Calculated properties

With HSE06, we obtain for an O vacancy with 2 N in place of 2 O beside it near the interface of amorphous Al2O3 on β-Ga2O3(-201) (in the amorphous Al2O3, 1.1 Å away from interface 1) (remark: one site in one model; involves a charge at which two N have bonded as N2 or its anion; the defect moves or rebonds away from this site; this method missed its lab check) an isotropic HFCC (14N) of the atom with the largest spin population, charge state +3 of 33.1 MHz.
Calculations on the reaction Ru(hfac)2(CO)2* → Ru(hfac)(CO)2* + hfac* on Ru(0001) precovered with 5.0 H per nm² (1.59 nm² cell, hfac: hexafluoroacetylacetonate) with harmonic transition-state theory on RPBE//rev-vdW-DF2 (remark: the search may have missed a lower arrangement of the layer; DFT didn't follow the whole path; may be too fast, as any rise to the separated fragments isn't counted; the reactant is unbound in this method, so this means little) yield a log10 k_f(200 °C) in s⁻¹ of 13.0, a log10 k_f(300 °C) in s⁻¹ of 13.1 and a log10 k_f(400 °C) in s⁻¹ of 13.1.
With PBE0-D3(BJ)/SMD//B3LYP-D4, we obtain for water attack on the Si-O bond of the PSG model cluster SiF3-OPO(OH)2, aided by H3PO4, in aqueous solution, cleaving that bond (3 additional explicit water molecules, 1 M etchant, associative mechanism) (remark: this method missed its lab check; the change with temperature is unreliable) a log10(k_Eyring/s⁻¹) per bond at 80 °C with 1 mol/L etchant of 8.2 and a log10(k_Eyring/s⁻¹) per bond at 160 °C with 1 mol/L etchant of 8.9.
With RPBE at r2SCAN's lattice, we obtain for a complex of a fluorine interstitial defect and calcium incorporated on the gallium sublattice (F_i–Ca_Ga) in GaN (Cs geometry, charge q = -2) (remark: further local modes may be missing) an average distance between the defect F atom and 2 neighboring Ga atoms of 2.027 Å.
With r2SCAN (VASP), we obtain for C interstitial at the (111) CTB in cubic Ag (space group No. 225) a net atomic charge of C from Bader analysis, lowest-energy site in the fault of -0.7 e, a distance from C to its nearest Ag neighbour at the most energetically favourable site in the fault of 2.172 Å, a net atomic charge of C from Bader analysis, far from the fault of -0.7 e, a distance from C to its nearest Ag neighbor in the bulk-like region far from the fault of 2.175 Å and a relaxation volume at a bulk-like site far from the fault plane of 5.2 Å^3.
With r2SCAN, we obtain for cleavage along the (110) plane of tetragonal Al2Cu (space group No. 140) (C16 type, interplanar gap 1.35 Å at the cut, outermost layers holding 1 and 2 Al atoms per cell on the two faces) a surface broken bond density D_b of 44.2 per nm² and a longitudinal stiffness coefficient C_nnnn along the plane normal n of 206 GPa.
Calculations on a free-standing (101) film of 6 cation layers cut from tetragonal (P42/nmc) ZrO2 (indexed on a 3.6 × 3.6 × 5.2 Å cell, bare, doped with 1 Mg for Zr and 1 O vacancy per 45 Å² cell, dopants in the middle layers) with r2SCAN+rVV10 (remark: not checked against measurements; the doped film is only metastable) yield a mean change on doping in the bond vectors of cation layer 1, counted from the surface, mean of both faces of 0.21 Å, a mean change on doping in the bond vectors of cation layer 2, counted from the surface, mean of both faces of 0.28 Å and a mean change on doping in the bond vectors of cation layer 3, counted from the surface, mean of both faces of 0.23 Å.
Calculations on an O atom (bonded to 1 Ga and 3 Zn; 3.33 Å from the defect) at an O vacancy (charge +2; the missing O was bonded to 4 Zn; nearest metals Zn at 1.9 Å, Zn at 2.1 Å, Zn at 2.4 Å, Zn at 3.0 Å and Zn at 3.3 Å) in amorphous gallium zinc oxide with an atomic Ga:Zn ratio of 1:2 with LAK on r2SCAN geometries (remark: such values missed their lab check; a learned potential made the glass; the sign means little, as η is near 1) yield a ¹⁷O NMR quadrupolar coupling parameter C_Q of 2.90 MHz.
With LAK ΔSCF on r2SCAN geometries, we obtain for a Ga atom (neighbours O at 1.83, 1.85 and 1.85 Å; H at 1.58 Å; nearest metal Zn at 2.95 Å; 1.58 Å from the defect) at interstitial H (charge -1; as H on metal; nearest metals Ga at 1.6 Å, Ga at 2.0 Å, Ga at 2.9 Å, In at 3.0 Å and Zn at 3.3 Å) in amorphous 1:3:6 indium-gallium-zinc oxide (remark: not checked against measurements; a learned potential made the glass; usually not the lowest form at this charge; without the cell's charged background, about 0.2 eV higher per unit of positive charge) a Ga 2p XPS binding energy shift vs. the mean over Ga atoms in the defect-free film of -0.39 eV.
With r2SCAN ΔSCF on r2SCAN+rVV10 geometries, we obtain for a Cl atom (in ClH2OSi; bonded to Si; accepting an H bond from O) of the adsorbed product of the step O-SiHCl2* + H2O → O-SiHCl(OH)* + HCl (earlier: SiHCl3 binds at O-H and loses Cl as HCl) on a-InGaZnO4 (6.9 OH/nm²) (adsorption density 0.86 nm⁻²) (remark: not checked against measurements; one small patch, and a learned potential made the glass; the surface is metastable, as it has a lower form; the product may have lower forms) a Cl 2p3/2 core-level shift (CLS) from the line of Cl bound to Si in gas-phase SiHCl3 of -2.18 eV, a ΔBE_initial(Cl 2p3/2) vs. Cl bonded to Si in SiHCl3(g) of -0.83 eV and a final-state contribution to the Cl 2p3/2 core-level shift relative to Cl bonded to Si in gas-phase SiHCl3 of -1.35 eV.
Calculations on an extra Sb atom in amorphous sp²-bonded BN (net charge +2, mean of per-cell minimum-energy sites) with r2SCAN (remark: this method missed its lab check; the glass is a bond-switching model) yield a distance from Sb to its nearest neighbor of 2.10 Å.
With HSE06, we obtain for lead incorporated on the zinc sublattice (Pb_Zn) in ZnO (charge +1, spin 1/2, about C3v symmetry, nucleus: O with 3 Zn at 2.00 to 2.01 Å and 1 Pb at 2.19 Å, 2.19 Å from the atom with the most spin, mean of 4 alike) a p-projected spin magnetization within the atom's PAW sphere of 0.140 electrons.
With PBEsol on HSE06 geometries, we obtain for a complex of magnesium incorporated on the aluminum sublattice and hafnium incorporated on the aluminum sublattice (Mg_Al–Hf_Al) in AlN (charge -1, spin 1/2, about Cs symmetry, nucleus: Mg with 4 N at 2.01 to 2.07 Å, part of the defect, 3.11 Å from the atom with the most spin) (remark: the isotropic part lacks core polarization) an A_iso(²⁵Mg) of 0.24 MHz and a b(²⁵Mg) = (A∥ − a)/2 of -0.04 MHz.
With r2SCAN+rVV10//rev-vdW-DF2, we obtain for AlFI2* → AlI2* + F* on D0₂₃-ZrAl3(110), Al-terminated (remark: the same calculation in rev-vdW-DF2 missed its lab check) an intrinsic activation energy of the surface step, from the adsorbed reactant of 0.54 eV and a transition-state energy referenced to the vapour-phase reactant of -2.24 eV.
With r2SCAN on HSE06 geometries, we obtain for a complex of yttrium incorporated on the zirconium sublattice and niobium incorporated on the zirconium sublattice (Y_Zr–Nb_Zr) in monoclinic ZrO2 (charge -1, spin 1/2, about C1 symmetry, nucleus: Nb with 7 O at 2.01 to 2.28 Å, part of the defect and with the most spin) (remark: not checked against measurements; the sign means little, as η is near 1) a ⁹³Nb quadrupole coupling constant e²Qq/h of -106 MHz.
With r2SCAN+rVV10, we obtain for a shorted thin-film capacitor of wurtzite-structured Ga0.67Sc0.33N(0001) with Ir-terminated IrAl(001) as top and bottom electrodes (8 cation planes thick, ordered alloy with zigzag chains of the rarer cation, CsCl-type IrAl strained to fit the film, abrupt single-domain model, at the interface that the polarization points toward) (remark: not checked against measurements) an areal density of N(film)–Ir(electrode) contacts of 2.3 per nm², a min. contact length (film N to electrode Ir) of 2.37 Å, a mean separation of film N and electrode Ir atoms in contact across the interface of 2.37 Å, an areal density of Ga(film)–Ir(electrode) contacts of 21.1 per nm², a min. contact length (film Ga to electrode Ir) of 2.55 Å and a mean separation of film Ga and electrode Ir atoms in contact across the interface of 2.76 Å.
Calculations on a Hf atom (bonded to 1 H at 1.82 Å and 5 O at 1.95 to 2.69 Å; bonded to the added H; 2.6 Å into the amorphous Hf0.5Zr0.5O2 from the SiO2/Hf0.5Zr0.5O2 interface nearest the channel's lower face) at interstitial H (charge -1; 1.6 Å into the amorphous Hf0.5Zr0.5O2 from the SiO2/Hf0.5Zr0.5O2 interface nearest the channel's lower face) in a stack of Si(001)/SiO2/Hf0.5Zr0.5O2 stack with HSE06 ΔSCF (remark: atoms' shifts narrowly missed their lab check; one small model of the interface; includes a wider rearrangement of the stack; a final state kept from drawing electrons into an empty level; the frozen core made Hf's shifts 21% too large in test molecules) yield a Hf 4f BE shift (reference: mean peak position inside the amorphous Hf0.5Zr0.5O2, defect absent) of -0.67 eV.
With r2SCAN+rVV10, we obtain for one H2S molecule on free-standing monolayer h-BN with a triangular 16-atom hole (ten B and six N) whose 12 rim atoms are replaced by O (weakly bound in the physisorption well above the upper face, relaxed defect asymmetric between its faces) a calculated zone-center energy gap in a periodic sheet of 112 atoms of 4.90 eV.
With r2SCAN+rVV10, we obtain for the reaction C=C + NH3 → C(NH2)-CH of one molecule with one C=C bond in a-C:H (36 at.% H, C96H54) (at one 1.35 Å bond picked for a low transition state and for a low product, with the attacked C bonded to 1 H and 2 C, and the double bond's other C to 1 H and 2 C at angles of 118° and 126° to the bond) (remark: this method missed its lab check on reaction energies; the glass is a bond-switching model) a Gibbs free energy of reaction at 25 °C with each gas at 1 bar of -0.44 eV, a Gibbs free energy of reaction at 400 °C with each gas at 1 bar of 0.21 eV and a Gibbs free energy of reaction at 900 °C with each gas at 1 bar of 1.04 eV.
Calculations on an N atom (in H3NSi3; bonded to 3 Si, and to 2 Ta of the surface) of reacted trisilylamine (split into H3NSi3 (on Ta) and 6 × H (on Ta)) on bare Ta(110) slab (adsorption density 0.81 nm⁻²) with r2SCAN ΔSCF on r2SCAN+rVV10 geometries (remark: its lab check passed, but had no case like this; other products may be lower) yield a N 1s BE (vs. E_F, one-point calibration to experiment) of 397.84 eV.
With r2SCAN, we obtain for an O atom (neighbours Ga at 1.89 Å (which has 4 O), In at 2.25 Å (5 O), In at 2.35 Å (6 O), In at 2.36 Å (5 O); 2.48 Å from the defect) at an O vacancy holding one H (charge +1; as H on metal; the missing O was bonded to 4 In; nearest metals In at 2.0 Å, In at 2.2 Å, In at 2.2 Å, In at 2.3 Å and Ga at 3.3 Å) in amorphous In-Ga-Zn oxide (In:Ga:Zn = 3:2:1) (remark: such values missed their lab check; a learned potential made the glass) a ¹⁷O NMR quadrupolar coupling parameter C_Q of -2.41 MHz and an asymmetry parameter η of the electric field gradient tensor of 0.57.
With r2SCAN, we obtain for technetium incorporated on the silicon sublattice (Tc_Si) in beta-Si3N4 (μ_tot(q = 0) = 1 μB, μ_tot(q = -1) = 0 μB) (remark: from an extrapolated curve; such barriers missed their lab check, and real ones can be far lower) a classical hole-capture energy barrier from the crossing of the configuration-coordinate curves, initial charge -1 of 1.70 eV.
Calculations on a free-standing 1.19 nm thick (111) film of Au (space group Fm-3m) (5 atomic layers, with 6.8 H atoms/nm² adsorbed in an ordered layer on the top face, 300 K, current along [1-21]) with PBEsol + non-self-consistent spin-orbit coupling on rescaled r2SCAN geometries (remark: not checked against measurements) yield a G_ball/W (ΔE_F = -0.2 eV) of 10.7 G₀/nm, a G_ball/W (ΔE_F = -0.1 eV) of 10.2 G₀/nm, a G_ball/W (ΔE_F = +0.1 eV) of 10.5 G₀/nm and a G_ball/W (ΔE_F = +0.2 eV) of 11.1 G₀/nm.
Calculations on the reaction MeOH → OMe* + H* (dissociative adsorption) on bare rutile TiO2(110) (1.15 nm² cell) with ωB97M-V//r2SCAN+rVV10 (remark: r2SCAN+rVV10 missed its lab check on barriers; sensitive to the slab's thickness) yield a forward reaction barrier from the adsorbed state of 0.30 eV, an apparent barrier referenced to separated reactants of -1.07 eV and a reverse barrier height E_b,rev of 0.53 eV.